tau-Co₂₃B₆ was studied in r2SCAN, where its rms vibrational amplitude of cobalt along a single axis at T = 298 K equals 0.069 Å and its rms vibrational amplitude of boron along a single axis at T = 298 K equals 0.074 Å.

Within r2SCAN, FeCuSb in P4/nmm is found to have an rms vibrational amplitude of iron along a single axis at T = 298 K of 0.084 Å, an rms vibrational amplitude of copper along a single axis at T = 298 K of 0.096 Å and an rms vibrational amplitude of antimony along a single axis at T = 298 K of 0.080 Å.

Within r2SCAN, Ru₆BaO₁₂ in P4/n is found to have an rms vibrational amplitude of barium along a single axis at T = 298 K of 0.104 Å, an rms vibrational amplitude of ruthenium along a single axis at T = 298 K of 0.059 Å and an rms vibrational amplitude of oxygen along a single axis at T = 298 K of 0.074 Å.

benitoite-type BaSi₄O₉ was studied in r2SCAN, where its rms vibrational amplitude of barium along a single axis at T = 298 K equals 0.093 Å, its rms vibrational amplitude of silicon along a single axis at T = 298 K equals 0.059 Å and its rms vibrational amplitude of oxygen along a single axis at T = 298 K equals 0.083 Å.

SnZnGe₂O₆ in C2/c was studied in r2SCAN, where its rms vibrational amplitude of zinc along a single axis at T = 298 K equals 0.122 Å, its rms vibrational amplitude of tin along a single axis at T = 298 K equals 0.107 Å, its rms vibrational amplitude of germanium along a single axis at T = 298 K equals 0.088 Å and its rms vibrational amplitude of oxygen along a single axis at T = 298 K equals 0.129 Å.

Within r²SCAN+U, NaFe(SeO4)2 in C2/m is found to have an rms vibrational amplitude of sodium along a single axis at T = 298 K of 0.153 Å, an rms vibrational amplitude of iron along a single axis at T = 298 K of 0.090 Å, an rms vibrational amplitude of selenium along a single axis at T = 298 K of 0.088 Å and an rms vibrational amplitude of oxygen along a single axis at T = 298 K of 0.121 Å.

Within r²SCAN+U, LaMo3(BO3)4 in R32 is found to have an rms vibrational amplitude of lanthanum along a single axis at T = 298 K of 0.086 Å, an rms vibrational amplitude of molybdenum along a single axis at T = 298 K of 0.068 Å, an rms vibrational amplitude of boron along a single axis at T = 298 K of 0.080 Å and an rms vibrational amplitude of oxygen along a single axis at T = 298 K of 0.102 Å.

Within r2SCAN, Ga₂MgTeO₆ in C2/c is found to have an rms vibrational amplitude of magnesium along a single axis at T = 298 K of 0.082 Å, an rms vibrational amplitude of gallium along a single axis at T = 298 K of 0.073 Å, an rms vibrational amplitude of tellurium along a single axis at T = 298 K of 0.068 Å and an rms vibrational amplitude of oxygen along a single axis at T = 298 K of 0.086 Å.